Computed values

## interstitial Na at the Ge/Si(001) interface, 1.69·10¹⁴ at./cm²
r²SCAN results
dopant segregation energy (interface minus Si bulk): -0.29 eV
dopant segregation energy (interface minus Ge bulk): -0.08 eV
solute energy difference (germanium interior minus silicon interior): -0.22 eV

## Te substituting for As at the Al₀.₂₅Ga₀.₇₅As/GaAs(001) heterointerface, 1.56·10¹⁴ at./cm²
r²SCAN results
bulk-to-interface segregation energy ΔE_seg (GaAs bulk reference): 0.00 eV
bulk-to-interface segregation energy ΔE_seg (Al₀.₂₅Ga₀.₇₅As bulk reference): -0.01 eV
impurity energy difference (Al₀.₂₅Ga₀.₇₅As bulk minus GaAs bulk): 0.01 eV

## Al- or Ga-site B at the AlN-on-GaN(0001) interface, 2.85·10¹⁴ at./cm²
r²SCAN results
bulk-to-interface segregation energy ΔE_seg (GaN bulk reference): 0.00 eV
bulk-to-interface segregation energy ΔE_seg (AlN bulk reference): -0.14 eV
impurity energy difference (AlN bulk minus GaN bulk): 0.14 eV

## Bi replacing Ge or Si at the interface between Si₀.₅Ge₀.₅ and the Si(110) substrate, 1.19·10¹⁴ at./cm²
r²SCAN results
remark: the alloy is an ordered stand-in
dopant segregation energy (interface minus Si bulk): 0.01 eV
bulk-to-interface segregation energy ΔE_seg (Si₀.₅Ge₀.₅ bulk reference): -0.02 eV
relative solute energy in bulk Si₀.₅Ge₀.₅ (solute in bulk Si taken as zero): 0.03 eV

## Se substituting for Sb at the InAs/GaSb(001) heterointerface, 1.33·10¹⁴ at./cm²
HSE results
bulk-to-interface segregation energy ΔE_seg (GaSb bulk reference): -0.24 eV

## NiSi₂(111) contact to Si(111) in the type-A epitaxial orientation, with arsenic substituted for silicon at the interface, 1.95·10¹⁴ at./cm²
HSE results
remark: an idealized interface; the same calculation in r2SCAN failed its lab check
dopant segregation energy (interface minus Si bulk): -0.53 eV
bulk-to-interface segregation energy ΔE_seg (NiSi₂ bulk reference): -0.79 eV
relative solute energy in bulk NiSi₂ (solute in bulk Si taken as zero): 0.26 eV
change in the conduction-band Schottky barrier with dopant segregation (doped − undoped): -0.66 eV

## substitutional Ge on the Si site at the CoSi₂(001)/Si(001) interface with half an atomic plane of Co, 1.69·10¹⁴ at./cm²
r²SCAN results
remark: the contact is strongly strained; an idealized interface; this method failed its lab check
dopant segregation energy (interface minus Si bulk): -0.02 eV
bulk-to-interface segregation energy ΔE_seg (CoSi₂ bulk reference): -0.68 eV
relative solute energy in bulk CoSi₂ (solute in bulk Si taken as zero): 0.66 eV

## Al_Ge or Al_Si substitutional defect at the CoSi₂(001)/Si₀.₅Ge₀.₅(001) interface, 1.62·10¹⁴ at./cm²
r²SCAN results
remark: the contact is strongly strained; an idealized interface; this method failed its lab check
bulk-to-interface segregation energy ΔE_seg (Si₀.₅Ge₀.₅ bulk reference): -0.99 eV
bulk-to-interface segregation energy ΔE_seg (CoSi₂ bulk reference): -0.39 eV
impurity energy difference (CoSi₂ bulk minus Si₀.₅Ge₀.₅ bulk): -0.60 eV

## GaP/Si(001) heterojunction with Li incorporated interstitially at the interface, 0.84·10¹⁴ at./cm²
r²SCAN results
dopant segregation energy (interface minus Si bulk): 0.02 eV
bulk-to-interface segregation energy ΔE_seg (GaP bulk reference): -0.35 eV

## F interstitial at the NiSi₂(001)/Si(001) interface, 1.69·10¹⁴ at./cm²
r²SCAN results
remark: another sort of site lies lower; an idealized interface; this method failed its lab check
dopant segregation energy (interface minus Si bulk): -1.08 eV
bulk-to-interface segregation energy ΔE_seg (NiSi₂ bulk reference): -2.34 eV
relative solute energy in bulk NiSi₂ (solute in bulk Si taken as zero): 1.26 eV
change in the conduction-band Schottky barrier with dopant segregation (doped − undoped): 0.18 eV

## Si(110)/CoSi₂(110) heterointerface with Ga atoms occupying Si sites, 1.59·10¹⁴ at./cm²
r²SCAN results
remark: the contact is strongly strained; the reference site may not be converged; an idealized interface; this method failed its lab check
dopant segregation energy (interface minus Si bulk): -0.68 eV
bulk-to-interface segregation energy ΔE_seg (CoSi₂ bulk reference): -0.61 eV
relative solute energy in bulk CoSi₂ (solute in bulk Si taken as zero): -0.07 eV

## silver contact on GaAs, Ag(110)/GaAs(110), with selenium on the arsenic site at the interface, 2.2·10¹⁴ at./cm²
r²SCAN results
remark: the reference site may not be converged; a lone dopant may differ; an idealized interface; this method failed its lab check on Si and Ge
bulk-to-interface segregation energy ΔE_seg (GaAs bulk reference): -1.17 eV